Computed values

r2SCAN with half a core hole predicts that the O atom (of those within 4 Å) whose 1s level changes most at an O vacancy (charge +2) in amorphous In-Zn mixed oxide with a molar In-to-Zn ratio of 2:1 (remark: such values missed their lab check; a learned potential made the glass; some sites aren't minima in HSE06; some sites include a lasting rearrangement of the glass) has a standard deviation (1σ) of the O K-edge absorption centroid shift over 35 sites of 0.24 eV, an average shift in the center of gravity of the O K-edge absorption relative to the same atom without the defect (4 sites with 2 In and 1 Zn nearest neighbors) of -0.31 eV, an average shift in the center of gravity of the O K-edge absorption relative to the same atom without the defect (3 sites with 2 In and 2 Zn nearest neighbors) of 0.05 eV, an O K-edge XANES centre-of-gravity shift relative to the defect-free host at the same atom, averaged over the 4 sites coordinated by 3 In of -0.02 eV, an average shift in the center of gravity of the O K-edge absorption relative to the same atom without the defect (9 sites with 3 In and 1 Zn nearest neighbors) of -0.11 eV and an O K-edge XANES centre-of-gravity shift relative to the defect-free host at the same atom, averaged over the 12 sites coordinated by 4 In of -0.33 eV.
r2SCAN with a full core hole predicts that a hydroxyl's O at interstitial H (charge +1) in InGaZnO4 (amorphous, low density, 5.24 g/cm³) (remark: such values missed their lab check; a learned potential made the glass; some sites aren't minima in HSE06; some sites include a lasting rearrangement of the glass) has a standard deviation (1σ) of the O K-edge absorption centroid shift over 36 sites of 0.20 eV, an average shift in the center of gravity of the O K-edge absorption relative to the same atom without the defect (5 sites with 1 Ga and 1 Zn nearest neighbors) of 0.76 eV, an O K-edge XANES centre-of-gravity shift relative to the defect-free host at the same atom, averaged over the 4 sites coordinated by 2 In of 0.78 eV, an average shift in the center of gravity of the O K-edge absorption relative to the same atom without the defect (6 sites with 2 In and 1 Zn nearest neighbors) of 0.77 eV, an average shift in the center of gravity of the O K-edge absorption relative to the same atom without the defect (5 sites with 1 In and 1 Ga nearest neighbors) of 0.96 eV and a per-atom defect-induced shift of the O K-edge centroid, averaged over the 3 O sites coordinated by 1 In, 1 Ga and 1 Zn of 0.76 eV.